- barium silicofluoride (R-3, No. 148), using the SrSiF6 cell parameters: optPBE-vdW calculated band-gap energy 7.55 eV
- triiron aluminide (I4/mmm, No. 139), -2% biaxial strain parallel to (001): PBEsol εzz (z normal to the (001) plane) 4.295 %
- Sr3SnTe4 (Pmm2, No. 25), [001] axis strained uniaxially by +2%: PET-OMat-S (machine-learned potential) energy relative to the unstrained structure 1.664 meV atom⁻¹, uniaxial stress (tension positive) 0.733 GPa
- TiO (P-62m), +0.75% biaxial strain in the (0001) plane: GFN1-xTB (tight binding) calculated band-gap energy 0.00 eV
- PtSi2 (Pnnm, No. 58): TPSS V/N 15.9 Å³/atom
- magnesium zirconium trioxide (P4mm, No. 99): r2SCAN formation energy from the elements -3.07 eV atom⁻¹
- RhPdAs (P4/nmm, No. 129): r2SCAN lattice parameter a 3.887 Å, cell length c 6.170 Å, ρ_calc 10.13 g cm⁻³, mean nearest-neighbor separation 2.413 Å
- HfNi3Si4 (Pm, No. 6), -1.5% biaxial strain parallel to (010): PBEsol V/N 13.3 Å³/atom
- Ta4Ir5Bi5 (I-4, No. 82): mBJ hole effective mass mh* harmonically averaged over directions 0.676 m_e
- iron monostannide (C2/m, No. 12), spin-polarized, FM: BEEF-vdW magnetic moment 0.88 μB/atom
- YCo2In (P63/mmc, No. 194): PBEsol+SOC density of states within about 0.2 eV of the Fermi energy 1.234 states/eV per atom, largest local spin magnetic moment μ_spin 1.045 μB, maximum absolute local orbital moment 0.042 μB
- MgVO3 (Cmcm, No. 63), -3% biaxial strain parallel to (010): rSCAN largest local spin magnetic moment μ_spin 1.016 μB, median energy of optical transitions 7.330 eV
- Sc4BiSe3 (P2/c, No. 13): MS-PBEl density of states within about 0.4 eV of the Fermi energy 0.533 states/eV per atom
- Sn5S2SeTe2 (R-3m, No. 166), under an applied pressure of 4 GPa: SevenNet-0 (machine-learned potential) V/N 26.3 Å³/atom
- Nb2GaSn3 (Fdd2, No. 43), using the Nb2Sn3Pb cell parameters: HSE06 density of states within about 0.4 eV of the Fermi energy 0.377 states/eV per atom
- Cu2Fe2TeO6 (C2/m, No. 12): r2SCAN ρ_calc 5.960 g cm⁻³, mean nearest-neighbor separation 2.040 Å, lattice parameter a 5.591 Å, b 8.854 Å, cell length c 5.648 Å, lattice parameter β (conventional cell) 112.9 °
- Y6MoO12 (R-3, No. 148): r2SCAN V/N 13.5 Å³/atom
- AgHg2GaTe4 (I-42m, No. 121), -0.75% biaxial strain parallel to (001): PBEsol V/N 32.0 Å³/atom
- TaCo6Cu (P4/mmm), +1% uniaxial strain along [001]: r2SCAN density of states within about 0.2 eV of the Fermi energy 0.677 states/eV per atom, spin polarization near EF -84.38 %, largest local spin magnetic moment μ_spin 1.805 μB
- Ta3AgAu2Zn6 (Cmmm): r2SCAN+rVV10 density of states within about 0.4 eV of the Fermi energy 0.346 states/eV per atom
- C18H22N2O4 (P-1, No. 2): MS2 calculated min. direct gap 4.288 eV
- Li2CdSTe (P3m1), +4.5% biaxial strain in the (0001) plane, other dimensions held: HSE06 conduction-band effective mass 0.17 m_e
- Ba2Ru2O7 (Fd-3m, No. 227): r2SCAN-L density of states within about 0.4 eV of the Fermi energy 0.889 states/eV per atom
- Fe3Au5 (Cmmm, No. 65): PBEsol+DMFT maximum PM-phase persistent d-shell moment 2.793 μB, instantaneous d-shell moment (maximum over sites) 2.881 μB